Computed values

InBPAs (Pmm2) | PBE | volumetric mass density: 4.955 g/cm³ | mean NN distance: 2.223 Å | cell parameter a: 3.628 Å | cell parameter along the b axis: 3.737 Å | c: 5.722 Å | average B-site bond length (4 nearest neighbors): 2.139 Å
β-silicon nitride, biaxial ε∥ = +2%, (0001) plane | PBE | out-of-plane strain ε⊥ for the (0001) orientation: -0.708 %